RbCdAs (P4/nmm), in the KCdAs lattice | LAK | calculated minimum direct band gap 0.977 eV